First-principles data

clean rutile GeO$_{2}$(110) slab, ordered monolayer of the carboxylic acid C11H5F17O2 (R-COOH → RCOO* + H*, R = 1H,1H,2H,2H-perfluorodecyl, H* on a surface anion), coverage 3.74 molecules nm⁻², 2 per surface cell / r2SCAN+rVV10 on rev-vdW-DF2 geometries (remark: this kind of calculation missed its lab check; sensitive to the slab's thickness; such changes were mostly too negative) / work function change upon coating (vacuum level shift, no band bending): -0.50 eV
clean rutile TiO$_{2}$(110) slab, ordered monolayer of the phosphonic acid C4H11O3P (R-PO(OH)2 → RPO3H* + H*, R = butyl, H* on a surface anion), coverage 3.49 molecules nm⁻², 2 per surface cell / optB88-vdW on rev-vdW-DF2 geometries (remark: this kind of calculation missed its lab check; sensitive to the slab's thickness; such changes were mostly too negative; protons moved, so the layer isn't quite the equation's product) / work function change upon coating (vacuum level shift, no band bending): -1.43 eV
clean rutile SnO$_{2}$(110) slab, ordered monolayer of the amine C18H39N (R-NH2 → RNH2*, R = octadecyl), coverage 2.33 molecules nm⁻², 1 per surface cell / BEEF-vdW on rev-vdW-DF2 geometries (remark: this kind of calculation missed its lab check; sensitive to the slab's thickness; such changes were mostly too negative) / work function change upon coating (vacuum level shift, no band bending): -2.16 eV
pristine α-Al$_{2}$O$_{3}$(0001), ordered monolayer of the thiol C7H8S (R-SH → RS* + H*, R = benzyl, H* on a surface anion), coverage 3.41 molecules nm⁻², 2 per surface cell / rev-vdW-DF2 (remark: this kind of calculation missed its lab check; such changes were mostly too negative) / work function change upon coating (vacuum level shift, no band bending): -0.09 eV
bare Ag(111) surface, ordered monolayer of the carboxylic acid C3H6O2 (R-COOH → RCOO* + ½ H2, R = ethyl), coverage 3.97 molecules nm⁻², 2 per surface cell / r2SCAN+rVV10 on rev-vdW-DF2 geometries (remark: this kind of calculation missed its lab check; such changes were mostly too negative) / WF shift vs. uncoated substrate: -0.41 eV
bare (10-10)-oriented AlN surface, ordered monolayer of the thiol C12H10S (R-SH → RS* + H*, R = biphenyl-4-yl, H* on a surface anion), coverage 2.59 molecules nm⁻², 2 per surface cell / rev-vdW-DF2 (remark: this kind of calculation missed its lab check; such changes were mostly too negative) / work function change upon coating (vacuum level shift, no band bending): -0.50 eV
bare (110)-oriented RuAl surface, ordered monolayer of the thiol C11H22S (R-SH → RS* + ½ H2, R = undec-10-enyl), coverage 5.32 molecules nm⁻², 2 per surface cell / optB88-vdW on rev-vdW-DF2 geometries (remark: this kind of calculation missed its lab check; r2SCAN+rVV10's magnetism here may be an artefact; such changes were mostly too negative; noisy by about 0.05 eV) / WF shift vs. uncoated substrate: -1.05 eV
bare Cu(110) surface, ordered monolayer of the amine C10H6F17N (R-NH2 → RNH2*, R = 1H,1H,2H,2H-perfluorodecyl), coverage 3.19 molecules nm⁻², 2 per surface cell / optB88-vdW on rev-vdW-DF2 geometries (remark: this kind of calculation missed its lab check; such changes were mostly too negative; noisy by about 0.05 eV; a thicker slab binds a little more weakly) / WF shift vs. uncoated substrate: -1.11 eV
bare Pt(111) surface, ordered monolayer of the phosphonic acid C8H19O3P (R-PO(OH)2 → RPO3* + H2, R = octyl), coverage 5 molecules nm⁻², 1 per surface cell / optB88-vdW on rev-vdW-DF2 geometries (remark: this kind of calculation missed its lab check; such changes were mostly too negative; noisy by about 0.05 eV) / WF shift vs. uncoated substrate: -1.70 eV
bare Co(0001), ordered monolayer of the phosphonic acid C18H39O3P (R-PO(OH)2 → RPO3H* + ½ H2, R = octadecyl), 3.17 molecules per nm², 1 per cell / r2SCAN+rVV10 on rev-vdW-DF2 geometries (remark: this kind of calculation missed its lab check; such changes were mostly too negative) / WF shift vs. uncoated substrate: -1.17 eV
bare (10-10)-oriented GaN surface, ordered monolayer of the phosphonic acid C11H23O3P (R-PO(OH)2 → RPO3H* + H*, R = undec-10-enyl, H* on a surface anion), coverage 3.04 molecules nm⁻², 1 per surface cell / rev-vdW-DF2 (remark: this kind of calculation missed its lab check; such changes were mostly too negative; protons moved, so the layer isn't quite the equation's product) / work function change upon coating (vacuum level shift, no band bending): 0.68 eV
bare Ru(0001) surface, ordered monolayer of the carboxylic acid C8H8O2 (R-COOH → RCOO* + ½ H2, R = benzyl), coverage 3.17 molecules nm⁻², 1 per surface cell / BEEF-vdW on rev-vdW-DF2 geometries (remark: this kind of calculation missed its lab check; such changes were mostly too negative) / WF shift vs. uncoated substrate: -1.14 eV
bare hexagonal La2O3(0001), ordered monolayer of the carboxylic acid C13H26O2 (R-COOH → RCOO* + H*, R = dodecyl, H* on a surface anion), 2.99 molecules per nm², 2 per cell / rev-vdW-DF2 (remark: this kind of calculation missed its lab check; such changes were mostly too negative; includes a rearrangement of the surface) / work function change upon coating (vacuum level shift, no band bending): -0.92 eV
bare Ni(111) surface, ordered monolayer of the phosphonic acid C18H39O3P (R-PO(OH)2 → RPO3H* + ½ H2, R = octadecyl), coverage 3.21 molecules nm⁻², 1 per surface cell / r2SCAN+rVV10 on rev-vdW-DF2 geometries (remark: this kind of calculation missed its lab check; such changes were mostly too negative) / WF shift vs. uncoated substrate: -0.90 eV
bare Rh(111), ordered monolayer of C6H6O (R-OH → RO* + ½ H2, R = phenyl), 4.02 molecules per nm², 2 per cell / optB88-vdW on rev-vdW-DF2 geometries (remark: this kind of calculation missed its lab check; such changes were mostly too negative; noisy by about 0.05 eV; a ring has leant over, and binds through its carbons) / WF shift vs. uncoated substrate: -0.84 eV
bare ZrN(100), ordered monolayer of the amine C8H19N (R-NH2 → RNH2*, R = octyl), 3.82 molecules per nm², 2 per cell / optB88-vdW on rev-vdW-DF2 geometries (remark: this kind of calculation missed its lab check; such changes were mostly too negative; noisy by about 0.05 eV; its size may be too small, as electrons can leak through the layer) / WF shift vs. uncoated substrate: -1.10 eV
bare Al(111) surface, ordered monolayer of the phosphonic acid C12H27O3P (R-PO(OH)2 → RPO3* + H2, R = dodecyl), coverage 4.84 molecules nm⁻², 1 per surface cell / BEEF-vdW on rev-vdW-DF2 geometries (remark: this kind of calculation missed its lab check; such changes were mostly too negative; a thicker slab binds a little more weakly; the molecules pull a cation off the surface, and may etch it) / WF shift vs. uncoated substrate: -1.74 eV
bare (100)-oriented TiN surface, ordered monolayer of the alcohol C12H26O (R-OH → RO* + ½ H2, R = dodecyl), coverage 3.74 molecules nm⁻², 1 per surface cell / rev-vdW-DF2 (remark: this kind of calculation missed its lab check; such changes were mostly too negative) / WF shift vs. uncoated substrate: -0.01 eV
clean θ-TaN(0001) slab terminated in Ta, ordered monolayer of the carboxylic acid C19H38O2 (R-COOH → RCOO* + ½ H2, R = octadecyl), coverage 5.38 molecules nm⁻², 2 per surface cell / r2SCAN+rVV10 on rev-vdW-DF2 geometries (remark: this kind of calculation missed its lab check; such changes were mostly too negative; a carboxylate has bent over, and binds through its carbon too) / WF shift vs. uncoated substrate: -1.84 eV
bare CoSi2(111), ending in a Si-Co-Si trilayer, ordered monolayer of the phosphonic acid C4H11O3P (R-PO(OH)2 → RPO3H* + ½ H2, R = butyl), coverage 3.28 molecules nm⁻², 2 per surface cell / rev-vdW-DF2 (remark: this kind of calculation missed its lab check; such changes were mostly too negative; a proton has passed between the heads, so the equation gives their average form; includes a rearrangement of the surface) / WF shift vs. uncoated substrate: -2.56 eV
bare (100)-oriented TiC surface, ordered monolayer of the phosphonic acid C4H11O3P (R-PO(OH)2 → RPO3H* + ½ H2, R = butyl), coverage 3.57 molecules nm⁻², 1 per surface cell / BEEF-vdW on rev-vdW-DF2 geometries (remark: this kind of calculation missed its lab check; such changes were mostly too negative) / WF shift vs. uncoated substrate: -0.05 eV
bare monoclinic ZrO2(001), ordered monolayer of the thiol C10H5F17S (R-SH → RS* + H*, R = 1H,1H,2H,2H-perfluorodecyl, H* on a surface anion), 3.73 molecules per nm², 1 per cell / rev-vdW-DF2 (remark: this kind of calculation missed its lab check; such changes were mostly too negative; the surface may rebuild to a lower form) / work function change upon coating (vacuum level shift, no band bending): 0.45 eV
clean β-Ga$_{2}$O$_{3}$(010), ordered monolayer of the amine C6H7N (R-NH2 → RNH2*, R = phenyl), coverage 1.46 molecules nm⁻², 1 per surface cell / optB88-vdW on rev-vdW-DF2 geometries (remark: this kind of calculation missed its lab check; such changes were mostly too negative) / work function change upon coating (vacuum level shift, no band bending): -1.60 eV
bare tetragonal SrTiO3(001), SrO-ended, ordered monolayer of the sulfonic acid C12H26O3S (R-SO3H → RSO3* + H*, R = dodecyl, H* on a surface anion), 3.3 molecules per nm², 1 per cell / r2SCAN+rVV10 on rev-vdW-DF2 geometries (remark: this kind of calculation missed its lab check; such changes were mostly too negative) / work function change upon coating (vacuum level shift, no band bending): 1.34 eV